Within HSE, Ag2Ga2S3O (space group C2) is found to have a calculated band gap of 2.02 eV.

The (010) surface of Pb2CdSe2Te (space group Immm) (6.1 Å film) was studied in HSE, where its calculated band gap equals 1.20 eV.

Ba₂Pb (space group Pnma, orthorhombic) was studied in N12-SX, where its calculated band gap equals 0.25 eV.

The (101) surface of Y5RhAu4 (space group P4/mmm) (10.3 Å film) was studied in HSE, where its calculated band gap equals 0.00 eV.

KAuI₄ (001) (space group P2₁/c, monoclinic) (13.5 Å slab) was studied in HISS, where its calculated band gap equals 1.59 eV.

Ti₆CuGa₂ (101̄0) (space group P6̄2m, hexagonal) (18.8 Å slab) was studied in HSE, where its calculated band gap equals 0.00 eV.

SiSn (space group Pmna, orthorhombic) was studied in GGA-PBEsol, where its calculated band gap equals 0.00 eV.

Within PBEsol+SOC, PrCu₂Sn₂ (100) (space group P4/nmm, tetragonal) (6.6 Å slab) is found to have a calculated band gap of 0.00 eV.